First-principles data

an O vacancy near the interface of amorphous La2O3 on amorphous HfO2, 3.5 Å into the amorphous La2O3 from interface 2, at a site bonded to 4 La
functional: HSE06
remark: one site in one model; a lower electronic state wasn't relaxed; includes a wider rearrangement of the stack; not converged with the cell's size; this method missed its lab check
ε(+1/0) − E_VBM, a-La2O3: 3.70 eV
conduction band minimum of amorphous La2O3 minus the (+1/0) charge transition level: 1.02 eV
ε(+1/0) − E_VBM, a-HfO2: 4.43 eV
conduction band minimum of amorphous HfO2 minus the (+1/0) charge transition level: 1.13 eV